Simulation summary

crystal	symmetry	case	method	ionization energy [eV]
InScYN3 (001)	P4/nmm, No. 129	13.9 Å thin film	HISS	4.05